Simulation summary

[GGA-PBEsol] InGa2AsSb2 (P3m1), Sn substituting for Sb (next to 1 Ga and 3 In), 1 in 8: DOS within ~0.4 eV of EF = 0.121 states/eV per atom
[GGA-PBEsol] Rh3Pt5 (C2, no. 5), neutral Pt vacancy defect (VPt) (next to 6 Pt and 6 Rh), 32-atom cell, Pt-rich: E_form = 1.37 eV
[HSE06+D3] Hf2PtS3Se3 (Cm, no. 8), two-dimensional structure, 1 layer: cleavage energy Ecl = 0.27 J/m²
[PET-OMat-S (machine-learned potential)] PtCd2Ag2 (Cm, no. 8): polycrystalline shear modulus in the Voigt-Reuss-Hill approximation = 24.68 GPa, VRH-averaged elastic modulus E = 68.11 GPa, frequency of the highest optical mode at Γ in the computed cell = 146.3 cm⁻¹, PtAg4–PtCd4 mixing energy (I4/m endmembers as reference) = -55.29 meV per atom, ν_VRH = 0.380, vL (polycrystal) = 3.329 km s⁻¹
[LDA] La3Mo2WN6 (C2/m, no. 12): DOS within ~0.4 eV of EF = 0.338 states/eV per atom
[r²SCAN] Y2S2Se (Immm, no. 71), P-for-S substitution (PS), 1 in 14 (remark: doubtful): max. atomic spin moment ms = 0.530 μB
[r²SCAN] FeCo8Ni (Pm, no. 6): DOS within ~0.4 eV of EF = 0.846 states/eV per atom, spin polarization ratio near the Fermi energy = -71.36 %, max. atomic spin moment ms = 2.892 μB
[r²SCAN] CsCuS (100) surface (Cmcm, no. 63), 7.9 Å film: specific surface energy = 0.34 J/m²